Simulation summary

With optB88-vdW//r²SCAN+rVV10, we obtain for the reaction O-H* + Ru(tmm)(CO)3 → O-Ru(CO)3(tmm·H)* (Ru(tmm)(CO)3 = tricarbonyl(trimethylenemethane)ruthenium) at a full inhibitor layer of (dimethylamino)trimethylsilane (bound by SiMe3(NMe2) + H* → SiC3H9* + C2H7N; 3.4 per nm²), less one molecule per cell, on 2×1 reconstruction of Si(100) with one OH and one H coadsorbed on each dimer and OH at the same end of every dimer in a row (A = 1.18 nm² per cell) (remark: not checked against measurements) an ETS relative to the separated reactants of 0.64 eV, an activation energy Ea referenced to the adsorbed state of 1.61 eV, a ΔETS = ETS(with inhibitor) − ETS(without inhibitor), best site on each surface of 0.37 eV and a reaction energy from the separated reactants to the adsorbed products of -0.10 eV.

Calculations on MoCl5 adsorbed on a full inhibitor layer of aniline (bound by aniline + OH* → C6H6N* + H2O; 3.3 per nm²) on hydroxylated (0001) surface of hexagonal La2O3 with 10.0 OH groups per nm² (1.20 nm² supercell, gas pressure 10 Pa) with transition-state theory on rev-vdW-DF2//r²SCAN+rVV10 (remark: not checked against measurements; the adsorbed precursor is ionized, so this holds only at about one per cell; the slab has a lower form; the surface has many forms, and lower ones may exist; with estimated vibrations) yield a base-10 logarithm of the equilibrium fractional coverage of the intact adsorbate at 400 °C, without reactions of -7.4.

Calculations on the reaction Ru(chd)(CO)3 → Ru(CO)3* + chd* (Ru(chd)(CO)3 = tricarbonyl(1,3-cyclohexadiene)ruthenium) on clean Co(0001) (A = 0.84 nm² per cell) with RPBE//r²SCAN+rVV10 (remark: not checked against measurements) yield a reaction energy to the adsorbed products relative to the separated reactants (annealed surface) of -0.06 eV.

With transition-state theory on HSE06-D3(BJ)//r²SCAN+rVV10, we obtain for the reaction O-H* + Ru(PhEt)(Et-chd) → O-Ru(PhEt)(Et-chd·H)* (Ru(PhEt)(Et-chd) = (1-ethyl-1,4-cyclohexadiene)(ethylbenzene)ruthenium) on a-MoO3 surface (4.1 OH nm⁻²) representing the native oxide of molybdenum (1.46 nm² supercell, gas pressure 10 Pa) (remark: r2SCAN+rVV10 missed its lab check on sticking probabilities; a lower path may exist; an upper limit; from a constrained structure, not a true saddle; one patch of a glass that a learned potential made; the product can fall back, so it assumes a further step that takes 1 s; with estimated vibrations) a log10 of the net turnover frequency in s⁻¹ at 150 °C, neglecting competing reactions of -14.2, a log10 of the net turnover frequency in s⁻¹ at 250 °C, neglecting competing reactions of -9.1, a log10 of the net turnover frequency in s⁻¹ at 350 °C, neglecting competing reactions of -5.6 and a log10 of the net turnover frequency in s⁻¹ at 450 °C, neglecting competing reactions of -4.7.

Calculations on tetrakis(ethylmethylamido)hafnium adsorbed on H-terminated 4H-SiC(0001) (one H per surface Si atom) (A = 1.56 nm² per cell) with HSE06-D3(BJ)//r²SCAN+rVV10 (remark: not checked against measurements; on the hexagonally stacked one of this polytype's two terraces) yield a molecular ΔE_ads (negative for binding) of -0.85 eV.

With rev-vdW-DF2//r²SCAN+rVV10, we obtain for the reaction [C6H6N]* + CoCp(CO)2 → C5H5* + [C6H6N]Co(CO)2 (CoCp(CO)2 = dicarbonyl(cyclopentadienyl)cobalt) at a full inhibitor layer of aniline (bound by aniline → C6H6N* + ½ H2; 5.4 per nm²), less one molecule per cell, on clean Cu(111) (A = 1.48 nm² per cell) (remark: not checked against measurements) a reaction energy from the separated reactants to the separated products of 1.67 eV.

Calculations on the reaction [C2H5O]* + Hf(NMe2)4 → NMe2* + [C2H5O]Hf(NMe2)3 (Hf(NMe2)4 = tetrakis(dimethylamido)hafnium) at a full inhibitor layer of ethanol (bound by EtOH + OH* → C2H5O* + H2O; 5.7 per nm²), less one molecule per cell, on wurtzite CoO(0001) with 5.7 bridging OH per nm² (a model of cobalt's native oxide) (1.40 nm² cell, gas at 10 Pa) with transition-state theory on rev-vdW-DF2//r²SCAN+rVV10 (remark: not checked against measurements; from a constrained structure, not a true saddle; in the adsorbed product the ligand only bridges to the surface; other bonds change too; this method nearly closes the oxide's gap; with estimated vibrations) yield a log10(k_rev/s⁻¹) at 250 °C of 6.8.

Calculations on the reaction Ru(chd)(CO)2* + H2 → Ru(chd)(CO)(H2)* + CO on amorphous HfO2 (6.7 OH·nm⁻²) following chemisorption of Ru(chd)(CO)3 as Ru(chd)(CO)2* + CO (A = 1.19 nm² per cell) with rev-vdW-DF2//r²SCAN+rVV10 (remark: not checked against measurements; one patch of a glass that a learned potential made) yield an activation energy Ea referenced to the adsorbed state of 1.51 eV, an ETS relative to the separated reactants of 1.42 eV, a reaction energy from the separated reactants to the adsorbed products of 1.42 eV, a reaction energy from the separated reactants to the separated products of 1.62 eV and a desorption energy E_des of the gas-phase product of 0.20 eV.

With optB88-vdW//r²SCAN+rVV10, we obtain for Mo(CO)6 adsorbed on a full inhibitor layer of pyridine (bound by pyridine → C5H4N* + ½ H2; 4.5 per nm²), less one molecule per cell, on clean TiN (100) facet (A = 1.78 nm² per cell) (remark: not checked against measurements; its electronic state is in doubt) a molecular ΔE_ads (negative for binding) of -0.66 eV.

Calculations on the reaction O-H* + MoF6 → O-MoF5* + HF (with that O pulled off the surface in the product's settled form) on amorphous InGaZnO4 with 6.9 OH per nm² (1.16 nm² cell, gas at 10 Pa) with transition-state theory on HSE06-D3(BJ)//r²SCAN+rVV10 (remark: r2SCAN+rVV10 missed its lab check on sticking probabilities; a lower, reacted state exists; includes a rearrangement of the surface; one patch of a glass that a learned potential made; other bonds change too; the slab has a lower form; with estimated vibrations) yield an Arrhenius activation energy at 250 °C, relative to the adsorbed state of 0.88 eV and a log10 of the rate constant from the adsorbed state in s⁻¹ at 250 °C of 5.0.

Calculations on the reaction C2H3O2* + H2 → AcOH + H* at a full inhibitor layer of acetic acid (bound by AcOH + OH* → C2H3O2* + H2O; 3.4 per nm²) on amorphous WO3 with 4.1 OH per nm² (a model of tungsten's native oxide) (1.46 nm² cell) with r²SCAN+rVV10 (remark: this method missed its lab check on layers' densities and losses; from a constrained structure, not a true saddle; one patch of a glass that a learned potential made; the reference surface relaxed to a lower form) yield an activation energy Ea referenced to the adsorbed state of 1.03 eV and an ETS relative to the separated reactants of 0.92 eV.

With transition-state theory on r²SCAN+rVV10, we obtain for HfCl4 adsorbed on a full inhibitor layer of (dimethylamino)trimethylsilane (bound by SiMe3(NMe2) → SiC5H14N* + ½ H2; 1.9 per nm²) on distorted bare cubic TaN(100) surface (1.54 nm² supercell, gas pressure 10 Pa) (remark: not checked against measurements; its electronic state is in doubt; the ideal slab's distortion is peculiar to this cell; with estimated vibrations) a base-10 logarithm of the equilibrium fractional coverage of the intact adsorbate at 250 °C, without reactions of 0.0.

Calculations on the reaction [C6H5O]* + HfCl4 → Cl* + [C6H5O]HfCl3 at a full inhibitor layer of phenol (bound by phenol + OH* → C6H5O* + H2O; 4.1 per nm²) on a-SiO2 with a surface OH coverage of 4.1 per nm² (1.45 nm² supercell, gas pressure 10 Pa) with transition-state theory on ωB97M-V//r²SCAN+rVV10 (remark: not checked against measurements; one patch of a glass that a learned potential made; the slab has a lower form; with estimated vibrations) yield a log10 of the net turnover frequency in s⁻¹ at 150 °C, neglecting competing reactions of -19.2, a log10 of the net turnover frequency in s⁻¹ at 250 °C, neglecting competing reactions of -15.8 and a log10 of the net turnover frequency in s⁻¹ at 350 °C, neglecting competing reactions of -13.4.

With transition-state theory on r²SCAN+rVV10, we obtain for the reaction [C4H10O3P]H* + Hf(NMe2)4 → [C4H10O3P]Hf(NMe2)3* + HNMe2 (Hf(NMe2)4 = tetrakis(dimethylamido)hafnium) at a full inhibitor layer of butylphosphonic acid (bound by BuPO3H2 + OH* → PC4H10O3* + H2O; 4.5 per nm²), less one molecule per cell, on hydroxylated monoclinic ZrO2(-111) facet bearing 4.5 bridging OH groups per square nanometer (1.33 nm² supercell, gas pressure 10 Pa) (remark: not checked against measurements; a chelated product may be lower; the reference layer relaxed to a lower form; the top may be a constrained point on the way into the layer; with estimated vibrations) a log10 of the net turnover frequency in s⁻¹ at 150 °C, neglecting competing reactions of 3.8, a log10 of the net turnover frequency in s⁻¹ at 250 °C, neglecting competing reactions of 2.5 and a log10 of the net turnover frequency in s⁻¹ at 350 °C, neglecting competing reactions of 1.5.

Calculations on tetrakis(dimethylamido)hafnium adsorbed on a full inhibitor layer of pyridine (bound by pyridine → pyridine*; 1.9 per nm²) on disordered RuO2 layer on Ru(0001), with 3.8 OH per nm² (a model of ruthenium's native oxide) (1.57 nm² cell) with r²SCAN+rVV10 (remark: one patch of a glass that a learned potential made; the reference layer relaxed to a lower form) yield a d_min(N_molecule–H_surface) of 1.82 angstrom, a d_min(Hf_molecule–O_surface) of 2.20 angstrom, an elevation of the precursor's Hf above the highest non-hydrogen atom of the undisturbed layer of -1.8 angstrom and a net molecular charge in the adsorbed state (Bader partitioning) of 0.28 e.

With transition-state theory on rev-vdW-DF2//r²SCAN+rVV10, we obtain for bis(ethylcyclopentadienyl)ruthenium adsorbed on a full inhibitor layer of butylsilane (bound by SiH3(nBu) → SiC4H10* + H2; 6.3 per nm²) on clean Ru(0001) (1.57 nm² supercell, gas pressure 10 Pa) (remark: not checked against measurements; the reference layer relaxed to a lower form; with estimated vibrations) a base-10 logarithm of the equilibrium fractional coverage of the intact adsorbate at 250 °C, without reactions of -9.2.

With r²SCAN+rVV10, we obtain for Mo(CO)6 adsorbed on clean TiC (100) facet (A = 1.21 nm² per cell) (remark: not checked against measurements) a molecular ΔE_ads (negative for binding) of -1.52 eV.

With transition-state theory on rev-vdW-DF2//r²SCAN+rVV10, we obtain for tetrakis(dimethylamido)hafnium adsorbed on a full inhibitor layer of acetone (bound by acetone → C3H5O* + ½ H2; 4.7 per nm²), less one molecule per cell, on clean W(110) (A = 1.48 nm² per cell) (remark: not checked against measurements; with estimated vibrations) an Arrhenius E_des for intact molecular desorption at 250 °C of 0.68 eV, a log10(k_des/s⁻¹) for molecular desorption at 150 °C of 11.0 and a log10(k_des/s⁻¹) for molecular desorption at 250 °C of 12.6.

Calculations on the reaction Ru(tmm)(CO)3 → Ru(tmm)(CO)2* + CO (Ru(tmm)(CO)3 = tricarbonyl(trimethylenemethane)ruthenium) at a full inhibitor layer of butylphosphonic acid (bound by BuPO3H2 + OH* → PC4H10O3* + H2O; 4.7 per nm²) on a-Ta2O5 with a surface OH coverage of 4.7 per nm² (A = 1.27 nm² per cell) with rev-vdW-DF2//r²SCAN+rVV10 (remark: not checked against measurements; a structure isn't fully relaxed; from a constrained structure, not a true saddle; one patch of a glass that a learned potential made; other bonds change too; the inhibitors move aside, over an unknown barrier; the slab has a lower form) yield an ETS relative to the separated reactants of 9.51 eV, an activation energy Ea referenced to the adsorbed state of 9.95 eV and a ΔETS = ETS(with inhibitor) − ETS(without inhibitor), best site on each surface of 8.62 eV.

Calculations on tetrakis(dimethylamido)hafnium adsorbed on a full inhibitor layer of phenol (bound by phenol → C6H5O* + H*; 1.7 per nm²), less one molecule per cell, on non-crystalline Si3N4 with 4.3 surface NH2 and 4.3 surface NH per square nanometer (A = 1.16 nm² per cell) with transition-state theory on ωB97M-V//r²SCAN+rVV10 (remark: not checked against measurements; one patch of a glass that a learned potential made; the slab has a lower form; with estimated vibrations) yield an Arrhenius E_des for intact molecular desorption at 250 °C of 1.21 eV, a log10(k_des/s⁻¹) for molecular desorption at 150 °C of 8.5 and a log10(k_des/s⁻¹) for molecular desorption at 250 °C of 11.3.

Calculations on the reaction [C6H5N]H* + AlCl3 → [C6H5N]AlCl2* + HCl at a full inhibitor layer of aniline (bound by aniline → C6H6N* + ½ H2; 2.6 per nm²) on clean Mo(110) (1.54 nm² supercell, gas pressure 10 Pa) with transition-state theory on rev-vdW-DF2//r²SCAN+rVV10 (remark: not checked against measurements; from a constrained structure, not a true saddle; the products lie above the transition state; with estimated vibrations) yield an Arrhenius activation energy at 250 °C, relative to the adsorbed state of 1.95 eV, a log10 of the rate constant from the adsorbed state in s⁻¹ at 250 °C of -5.7 and a log10 of the probability of reaction per gas-surface collision at 250 °C of -8.4.

Calculations on the reaction O-[C6H12BO2]* + MoO2Cl2 → O-MoOCl2(O[C6H12BO2])* at a full inhibitor layer of pinacolborane (bound by HBpin + H* → BC6H12O2* + H2; 2.7 per nm²), less one molecule per cell, on a-Al2O3 with a surface OH coverage of 7.2 per nm² (1.11 nm² supercell, gas pressure 10 Pa) with transition-state theory on r²SCAN+rVV10 (remark: not checked against measurements; one patch of a glass that a learned potential made; the product can fall back, so it assumes a further step that takes 1 s; the slab has a lower form; with estimated vibrations) yield a log10 of the net turnover frequency in s⁻¹ at 250 °C, neglecting competing reactions of -10.4, a log10 of the net turnover frequency in s⁻¹ at 400 °C, neglecting competing reactions of -11.1 and a log10 of the net turnover frequency in s⁻¹ at 550 °C, neglecting competing reactions of -11.7.

With transition-state theory on r²SCAN+rVV10, we obtain for the reaction [C6H6N]* + HfCl4 → Cl* + [C6H6N]HfCl3 at a full inhibitor layer of aniline (bound by aniline + OH* → C6H6N* + H2O; 4.9 per nm²), less one molecule per cell, on hydroxylated wurtzite ZnO(0001) (5.6 bridging OH/nm²) (1.44 nm² supercell, gas pressure 10 Pa) (remark: not checked against measurements; from a constrained structure, not a true saddle; the constraint may raise the top; the polar slab has an unscreened field; with estimated vibrations) a log10 of the prefactor of the reaction from the adsorbed state in s⁻¹ at 250 °C of 11.6 and a log10 of the rate constant from the adsorbed state in s⁻¹ at 250 °C of 2.0.